amorphous HfO2 with 6.7 OH per nm², reaction HfCl4 → HfCl4* (between the inhibitors) at a full inhibitor layer of pinacolborane (bound by HBpin + H* → BC6H12O2* + H2; 3.3 per nm²), less one molecule per cell,, 1.19 nm² cell, gas at 10 Pa
functional: transition-state theory on HSE06-D3(BJ)//r2SCAN+rVV10
remark: not checked against measurements; from a constrained structure, not a true saddle; one patch of a glass that a learned potential made; the top may be a constrained point on the way into the layer; with estimated vibrations
log10(k/s⁻¹) from the adsorbed state at 250 °C: 12.2